First-principles data

MACE-MPA-0 (machine-learned potential) predicts that Cu2HgO3 (C2/m) (remark: without LO-TO splitting) has a highest zone-center phonon of 424 cm-1.

PET-OMat-S (machine-learned potential) gives Au4S3 (I4_1/amd, tetragonal) (remark: without LO-TO splitting) a highest zone-center phonon of 366 cm-1.

GFN1-xTB (tight binding) predicts that Ti4N3 (I4/mmm) (remark: without LO-TO splitting) has a highest zone-center phonon of 346 cm-1.

DFT (PBEsol) predicts that TaWB (P4/mbm, tetragonal) (remark: without LO-TO splitting) has a highest zone-center phonon of 583 cm-1.

DFT (PBEsol) predicts that GeSb2S4 (I-4m2, tetragonal) (remark: without LO-TO splitting) has a highest zone-center phonon of 223 cm-1.

DFT (PBEsol) gives LaIr2Ga2 (P4/nmm) (remark: without LO-TO splitting) a highest zone-center phonon of 250 cm-1.

PET-OMat-S (machine-learned potential) gives IrCoCu2Al6 (P3m1, trigonal) (remark: without LO-TO splitting) a highest zone-center phonon of 381 cm-1.

SevenNet-l3i5 (machine-learned potential) predicts that Rb3CrTe4 (I-43m) (remark: without LO-TO splitting) has a highest zone-center phonon of 259 cm-1.

r2SCAN+D3(BJ) predicts that C18H10Cl2N2O4 (P2_1/c, monoclinic) (remark: without LO-TO splitting) has a highest zone-center phonon of 3226 cm-1.

EAM (force field) gives Ti3Co4 (I4/mmm, tetragonal) (remark: without LO-TO splitting) a highest zone-center phonon of 288 cm-1.

hybrid DFT (HSE06) gives Ba2PtNiSb2 (P-6m2) (remark: without LO-TO splitting) a highest zone-center phonon of 193 cm-1.

PET-OMAD-S+D3(BJ) (machine-learned potential) gives C2H8IN (C2/m, monoclinic) (at 3 GPa) (remark: doubtful: it relaxed to a cell whose proportions differ from the given one's by over 8%; without LO-TO splitting) a highest zone-center phonon of 3048 cm-1.

DFT (r2SCAN) predicts that Ba2CoOsO6 (Fm-3m) (remark: not the ground state; without LO-TO splitting) has a highest zone-center phonon of 711 cm-1.

DFT (PBEsol) gives Mg3HfAu4 (P4/mmm, tetragonal) (remark: without LO-TO splitting) a highest zone-center phonon of 274 cm-1.

rVV10 predicts that C4H24Cl2N8NiO8Se4 (P-1, triclinic) (remark: without LO-TO splitting) has a highest zone-center phonon of 3328 cm-1.

PET-OMat-S (machine-learned potential) gives La4Zn4Mg3In (Pm, monoclinic) (remark: without LO-TO splitting) a highest zone-center phonon of 237 cm-1.